Calculated properties

Zn5C2Te in #189 (-3% equibiaxial strain in (0001)) was studied in r2SCAN meta-GGA, where its volume per atom equals 15.6 Å³ per atom.